DFT results

DFT (PBEsol) run on NiAg3In8 (C2), +1% uniaxial strain along [001] finished: longest distance from In to its first shell of neighbours = 3.789 Å, mean transverse strain = -0.352 %
DFT (PBE) run on Ca2AuAs (Fm-3m), +1.5% biaxial strain in the (110) plane finished: lowest optical phonon at the zone centre (negative if imaginary) = 53.60 cm⁻¹
DFT (PBE) run on AgAl5Te8 (F-43m) finished: volume = 28.7 Å³/atom
DFT (PBE) run on SrCaZr₂O₆ (Cmmm, No. 65) finished: computed smallest direct gap = 3.370 eV
PBEsol+D3 run on Mg₂Zn₃O₅ (R3m, No. 160) finished: hole mass (harmonic mean over directions) = 0.823 m_e, shear modulus (Hill average) = 36.73 GPa, Young's modulus (Hill average) = 101.4 GPa, elastic constant C11 = 216.1 GPa, elastic constant C12 = 117.1 GPa
DFT (LDA) run on Ta₃TiC₄ (Pmmm, No. 47), [010] axis strained uniaxially by +1.5% finished: energy relative to the unstrained cell = 5.413 meV/atom, uniaxial stress, positive in tension = 10.80 GPa
DFT (PBE) run on Zn₂SSe (P3m1, No. 156), (0001) biaxial strain, ε∥ = -4.5%, ε⊥ = 0 finished: mean distance to the nearest neighbour = 2.325 Å, shortest distance from Zn to its first shell of neighbours = 2.301 Å, longest distance from Zn to its first shell of neighbours = 2.426 Å
DFT (PBEsol) run on Ti₂Sn (P6₃/mmc, No. 194), (0001) biaxial strain, ε∥ = +1%, ε⊥ = 0 finished: energy relative to the unstrained cell = 3.214 meV/atom, mean in-plane stress, positive in tension = 3.172 GPa
DFT (r2SCAN) run on CsPbBrCl₂ perovskite (P4/mmm, No. 123), (100) biaxial strain, ε = -1% finished: volume = 37.6 Å³/atom
BLYP run on Fe₂STe, 2D form, uniaxial ΔL/L0 = +2.4% along the in-plane direction orthogonal to a shortest lattice vector (remark: doubtful) finished: energy relative to the unstrained cell = 17.71 meV/atom, uniaxial stress, positive in tension = 2.524 N/m
PBE+D3(BJ) run on η2-AlCu (C2/m), started as P-1 (remark: doubtful: it includes the strain energy of another functional's geometry) finished: energy relative to the C2/m structure = -1.01 meV/atom
HSE06@PBE run on SrAl2ZrO6 (R32) finished: computed smallest direct gap = 5.564 eV
MS2 run on WS₂ (P6₃/mmc, No. 194), constrained to the WSe₂ lattice finished: computed band gap = 0.66 eV [expt.: unstrained WS2 (P63/mmc): band gap = 1.35 eV (indirect, bulk)]
r²SCAN+rVV10 run on SrFeCO₂ (P4/mmm, No. 123), [001] axis strained uniaxially by +1.5% finished: density of states within about 0.2 eV of the Fermi level = 0.228 states/eV per atom, spin polarisation near the Fermi level = 14.48 %, largest spin moment on one atom = 2.961 μB
PET-MAD-S 1.6 (machine-learned potential) run on Ga₂AlAs₃ (P3m1, No. 156) finished: formation energy = -0.50 eV/atom
DFT (PBE) run on InGa2BP4 (P3m1), P3m1 order with 40% unlike pairs finished: volume = 19.8 Å³/atom
HSE06@PBE run on HfSnO₄ (Cmmm, No. 65) finished: computed band gap = 3.91 eV
optB88-vdW run on In₂AlN₃ (Immm, No. 71) finished: computed band gap = 0.56 eV
DFT (PBEsol) run on MoSSe, 2D form, both in-plane lattice constants changed by -1% finished: mean distance to the nearest neighbour = 2.429 Å, height between the outermost atoms = 3.248 Å, shortest distance from Se to its first shell of neighbours = 2.507 Å, longest distance from Se to its first shell of neighbours = 2.507 Å
MACE-MPA-0 (machine-learned potential) run on TaAs (F4̄3m, No. 216) finished: volume = 24.6 Å³/atom
DFT (PBE) run on Ti3Co2SiP2 (Cmcm) finished: largest spin moment on one atom = 0.000 μB
RPBE run on Ag2CuBi (P3m1) finished: formation energy = 0.26 eV/atom
LAK run on ScNbO₄ (P4̄m2, No. 115) finished: formation energy = -3.22 eV/atom
DFT (PBE) run on hexagonal NiS, +2% strain along [11̄00], no Poisson relaxation finished: density of states within about 0.2 eV of the Fermi level = 0.640 states/eV per atom, mean Fermi velocity = 3.429 10⁵ m/s